Formula & Case & Functional & Remark & ⁶⁷Zn quadrupolar coupling constant C_Q [MHz] \\
\hline
amorphous InGaZnO4 of low density (4.75 g/cm³) & Zn atom (bonded to 4 O; 3.15 Å from the defect) at an O vacancy holding one H (charge +1; as H on metal; the missing O was bonded to 1 In and 3 Zn; nearest metals Zn at 1.9 Å, In at 1.9 Å, Zn at 2.0 Å, Zn at 3.1 Å and Zn at 3.2 Å) & HSE06 on r²SCAN geometries & such values missed their lab check; a learned potential made the glass & -8.4 \\